OH-terminated amorphous Al2O3 (7.2 OH nm⁻²), reaction O-H* + MoCl5 → O-MoCl4* + HCl at a full inhibitor layer of pivalic acid (bound by tBuCOOH + OH* → C5H9O2* + H2O; 3.6 per nm²), less one molecule per cell,, simulation cell cross-section 1.11 nm² by r2SCAN+rVV10 (remark: not checked against measurements; from a constrained structure, not a true saddle; one patch of a glass that a learned potential made; the slab has a lower form; the true top may be higher) → transition-state energy (relative to the separated reactants) 0.26 eV, activation barrier (from the adsorbed state) 1.04 eV, shift of the transition-state energy by the inhibitor (inhibited less uninhibited surface, each at its best site) 1.57 eV
clean (100) surface of TiN, reaction [C4H9S]* + MoF6 → F* + [C4H9S]MoF5* at a full inhibitor layer of butanethiol (bound by BuSH → C4H9S* + ½ H2; 5.6 per nm²), simulation cell cross-section 1.78 nm² by r2SCAN+rVV10 (remark: not checked against measurements; from a constrained structure, not a true saddle; the reference layer relaxed to a lower form; the top may be a constrained point on the way into the layer) → transition-state energy (relative to the separated reactants) 0.68 eV
bare Ru(0001), reaction Ru(tmm)(CO)3 → C7H5O3Ru* + H* (by C-H scission; Ru(tmm)(CO)3 = tricarbonyl(trimethylenemethane)ruthenium) at a full inhibitor layer of ethanethiol (bound by EtSH → C2H5S* + ½ H2; 6.3 per nm²), less one molecule per cell,, 1.57 nm² cell by optB88-vdW//r2SCAN+rVV10 (remark: not checked against measurements; an unconfirmed saddle; the inhibitors move aside, over an unknown barrier) → transition-state energy (relative to the separated reactants) 1.65 eV, activation barrier (from the adsorbed state) 2.19 eV, shift of the transition-state energy by the inhibitor (inhibited less uninhibited surface, each at its best site) 4.37 eV
a-SiO2 (1.4 free OH nm⁻²), etch step (*O)3SiF + HF(g) + HF(g) → (*O)2SiF2 + *OH + HF(g) (HF breaking the Si-O back bond, with a second HF as the proton's relay), fourfold-coordinated Si, initially 1.58 Å from F and 1.63/1.63/1.65 Å from its O neighbors, 1.65 Å bond dissociates, 1.45 nm² simulation cell by RPBE//r2SCAN+rVV10 (remark: r2SCAN+rVV10 missed its lab check on barriers; a lower path may exist; one patch of a glass that a learned potential made; one site of one small amorphous model; other bonds change too; the surface is metastable, as it has a lower form) → transition-state energy (relative to the separated reactants) 1.01 eV, reverse barrier (from the adsorbed products) 2.75 eV